Simulation summary

## pristine rutile SnO2(110), C atom (in C5H7O2; bonded to O and 2 C; one of 2 alike) of reacted acetylacetone (enol) (split into C5H7O2 (on Sn) and H (on O)), coverage 0.78 × 10¹⁴ cm⁻²
r2SCAN on r2SCAN+rVV10 geometries results
remark: other products may be lower
atoms-in-molecules (AIM) charge on C in the ground state: 0.65 e
range of initial-state C 1s core-level shifts among like atoms (max − min): 0.06 eV

## amorphous Ga-Zn-O with Ga:Zn = 5:1, O atom (bonded to 3 Ga; 2.79 Å from the defect) at an O vacancy (charge 0; the missing O was bonded to 3 Ga and 1 Zn; nearest metals Ga at 1.4 Å, Ga at 1.8 Å, Zn at 2.6 Å, Ga at 2.8 Å and Ga at 3.5 Å)
r²SCAN results
remark: not checked against measurements; a learned potential made the glass; includes a lasting rearrangement of the glass; with the core hole its sign may differ
O 1s XPS binding energy shift (initial-state approximation) referenced to the mean of all O sites in the defect-free film: 0.26 eV
initial-state O 1s core-level binding energy shift relative to the same atom in the defect-free structure: 0.15 eV

## B at the Cu(111)/β-Si3N4(0001) coincidence interface, one solute atom per 0.50 nm², with Si3N4 strained -0.3% and -0.3% to fit a 9:1 surface-cell match at 0° rotation
RPBE results
remark: the same calculation in r2SCAN missed its lab check; an idealized interface, with no sites tried inside the Si3N4; the fracture surfaces are metastable; the conductor would break within itself first; holds only for this coverage, as the guest rebuilds the face; includes a transfer of charge that parted faces wouldn't have
Rice-Wang change in cleavage work per impurity atom (negative when embrittling), impurity left on the Si3N4 side of the cleaved interface: -1.79 eV

## reaction Cu(acac)* → Cu* + acac* on Al/Cu-terminated η2-CuAl(001) (axes b < c < a), acac: acetylacetonate
rev-vdW-DF2 results
r(Cu···O) of the scissile bond in the transition structure: 3.33 Å
rigid-slab imaginary frequency at the first-order saddle point, given as a positive number: 49 cm-1
net Bader charge of the adsorbate at the transition state: -1.70 e
zero-point energy contribution to the forward activation barrier: 0.01 eV

## clean Mo(110), band of the symmetric C-H stretch of CH3 bonded to Pt (one mode per cell) at the reacting site after the step Pt(MeCp)Me3 → Pt(MeCp)Me2* + Me*, 1.1 nm² per periodic cell
PBEsol results
remark: not checked against measurements; other bonds also changed, which the equation doesn't show; the product may have lower forms
out-of-plane IR intensity per cell: 18 km/mol

## 1T-HfS2 in P-3m1, Be on Hf's site
r2SCAN+rVV10 with HSE06 band edges results
transition level (−2/0) above Ev: 0.66 eV
transition level (−2/0) below Ec: 1.19 eV

## Hf(OH)Cl3 + H2O → Hf(OH)2Cl2 + HCl protolysis transition state in the gas phase, singlet pathway
ωB97X-D3(BJ) results
d(Hf–Cl) of the breaking bond: 2.78 Å
Mayer bond order of the breaking Hf–Cl bond: 0.38
d(H–O) of the breaking bond: 1.42 Å
Mayer bond order of the breaking H–O bond: 0.20
d(Hf–O) of the forming bond: 2.04 Å
Mayer bond index for the forming Hf-O bond: 0.80

## Si-terminated bare CoSi2(111) surface (outermost trilayer Si-Co-Si), Cl atom (bonded to Si of the surface) of reacted MoOCl4 (split into Cl2MoO (on Co and Si), Cl (on Si) and Cl (on Co and Si)), coverage 0.91 × 10¹⁴ cm⁻²
PBEsol ΔSCF on r2SCAN+rVV10 geometries results
remark: not checked against measurements; other products may be lower
Cl 2p3/2 binding energy shift relative to Cl bonded to Mo in gas-phase MoOCl4 (work function of the adsorbate-free surface added): -2.20 eV

## Zr(NEtMe)4 adsorbed on bare Si0.5Ge0.5(100), with buckled dimers (p(2×2)), coverage 0.41 per nm², intact
ωB97M-V//r2SCAN+rVV10 results
remark: the same calculation in r2SCAN+rVV10 missed its lab check; partly dissociated, with a bond stretched by over 18%; one random arrangement of the alloy
adsorbate binding energy Eb (more negative = stronger binding): -4.31 eV

## Ge(111) capped by a monolayer of H, one on each topmost Ge, etch step (*Ge)3Ge(OCH3) + HF(g) → (*Ge)2GeF(OCH3) + *GeH (HF breaking the Ge-Ge back bond), 1.25 nm² slab cell
RPBE//r2SCAN+rVV10 results
remark: not checked against measurements
binding energy of the reactant on the surface before reaction (negative if bound): -0.30 eV
ΔE from the separated reactants to the product: 0.74 eV

## gaseous CClI, name: chloroiodomethylene
binary-encounter-Bethe (BEB) theory on G0W0 levels//ωB97X-D3(BJ) results
remark: this method missed its lab check
maximum total EI cross section: 10.7 Å²

## reconstructed fluorinated monoclinic HfO2(-111) surface bearing F, after adsorption of 1.5 HF/nm², 1.31 nm² slab cell
r2SCAN+rVV10 results
remark: a rebuilt layer, which a real surface needn't reach; from a provisional projection
H-O ICOHP (avg.), added H attached to 1 O: -8.99 eV
mean hydrogen–oxygen bond order (ICOBI) for added hydrogen bound to 1 O: 0.73